Sc5Hf3As8 (R-3m, #166) by SevenNet-l3i5 (machine-learned potential) => bulk modulus 92 GPa
HfZrIr2Co2Cd2 (P-4m2, #115), on the lattice of HfZrIr2Co2In2 by MACE-MPA-0 (machine-learned potential) => bulk modulus 157 GPa